Computed values

Compound  Symmetry  Case  Theory  Remark  Result
Ta9VGe6  Amm2  neutral tantalum vacancy (Vac_Ta) (next to 6 Ge, 7 Ta and 1 V), 32-atom cell  DFT (PBEsol)  -  N(E) within ~0.4 eV of E_F 0.575 states/eV per atom
SrMg4Ge3  P4/mmm  Ba substituting for Sr, 1 in 4  DFT (r2SCAN)  -  energy of substitution -0.19 eV
WAs  I41md  (110) facet, 4.7 Å film  DFT (r2SCAN)  -  surface energy 1.06 J/m^2
Fe2CoNi  R3m  (11-20) facet, 7.4 Å film  DFT (r2SCAN)  doubtful: the cells may differ in a second way, such as a distortion that only some of them made, so their differences needn't come from the stated change  work function 4.07 eV
Fe4ZnGa  C2/m  (100) facet, 7.0 Å film  DFT (r2SCAN)  doubtful: the cells may differ in a second way, such as a distortion that only some of them made, so their differences needn't come from the stated change  surface energy 1.41 J/m^2
Ba2Ga2Al2Se7S  Cm  -  PBEsol+D3  doubtful: it includes the strain energy of another functional's geometry  E_mix (ref. BaGaAlS4 and BaGaAlSe4, both P4/nbm) 1.909 meV atom⁻¹
Zr4CoAg  P4/mcc  (101) facet, 4.1 Å film  GAM  -  calculated energy band gap 0.00 eV
ordered BeHg0.5Zn1.5S3  C2  (100) facet, 11.1 Å film  DFT (r2SCAN)  -  calculated energy band gap 2.63 eV
La2Pt3GaSi4  P-4m2  neutral Si vacancy (site 1 of 3), 30-atom cell, from the pure elements  DFT (r2SCAN)  -  formation enthalpy 1.87 eV
RbAuZnS2  C2/m  selenium atom occupying a sulfur lattice site (SeS), 1 in 12  DFT-LDA  doubtful: it includes the strain energy of another functional's geometry  energy of substitution 0.66 eV
Ga2AlN2As  P3m1  cadmium atom occupying an aluminum lattice site (CdAl) (3-fold site), 1 in 6  vdW-DF2  -  N(E) within ~0.4 eV of E_F 0.082 states/eV per atom
ordered Cd0.2Zn0.8O  I-4  (100) facet, 11.0 Å film  HSE03  -  calculated energy band gap 1.93 eV
AgBi2O3F  P21/m  (010) facet, 8.9 Å film  hybrid DFT (HSE06)  -  CBM depth below vacuum 2.73 eV
L12 VRh3  -  lanthanum atom occupying a vanadium lattice site (La_V), 1 in 8  r2SCAN+SOC  -  N(E) within ~0.4 eV of E_F 0.717 states/eV per atom
BaScAs  P4/nmm  (101) facet, 4.0 Å film  DFT (r2SCAN)  -  average nearest-neighbour interatomic distance 2.847 Å; film thickness measured between the outermost atomic centers 2.461 Å; smallest interatomic separation 2.650 Å
Cu2ZnGeTe4  C2  -  DFT (r2SCAN)  -  atomic volume 27.1 A^3/atom